crystal & symmetry & system & theory & remark & result & measured \\
\hline
YInGa₂O₆ (yttrium indium gallium oxide) & P3̄m1 & - & r2SCAN & without LO-TO splitting & highest Γ-point phonon frequency 700 cm-1 & - \\
lanthanum aluminum oxide & I4/mcm & - & HSE06 & - & calculated electronic band gap 4.96 eV & LaAlO3 (perovskite, R-3c): band gap = 5.6 eV \\
AgAsO₂ & C2 & - & PET-OMat-S (machine-learned potential) & - & atomic volume 17.4 Å3/atom & - \\
Mn₂HfTiO₆ (manganese hafnium titanium oxide) & R3 & - & LDA & - & calculated electronic band gap 1.26 eV & - \\
Pb₂TiZrO₆ (lead titanium zirconium oxide) & Pmm2 & - & MACE-MPA-0 (machine-learned potential) & doubtful: it relaxed to a cell whose proportions differ from the given one's by over 8%; without LO-TO splitting & highest Γ-point phonon frequency 739 cm-1 & - \\
InGaSe2 & - & sheet, +3.2% uniaxial strain along a shortest lattice vector & PBEsol & doubtful & electron affinity χ 4.38 eV & - \\
CsO₃Br & R3m & - & HSE06 & - & calculated electronic band gap 5.37 eV & - \\
Pd₅GaAs (palladium gallium arsenide) & P4/mmm & under uniaxial strain of +1% in the [110] direction & PBEsol & - & near-Fermi-level density of states (DOS, window half-width ≈ 0.2 eV) 0.128 states/eV per atom; strain energy 0.913 meV/atom; tension-positive uniaxial stress 1.977 GPa & - \\